transition-state theory on r2SCAN+rVV10 (no better than guessing on published processes) gives the initial uptake of SiH2Cl2 with no inhibitor on bare Si0.5Ge0.5(100), with buckled dimers (p(2×2)) versus amorphous Al2O3 with 7.2 OH per nm² (10 Pa precursor partial pressure) (remark: this method missed its lab check on sticking probabilities; first steps on ideal surfaces, not a film's selectivity; one patch of a glass that a learned potential made; the slab has a lower form; this approach missed its lab check on selectivity; uptake on Al2O3 may be too high; uptake on bare SiGe may be too low) a log10 of the uptake rate on bare SiGe over that on Al2O3 (400 °C) of -3.2.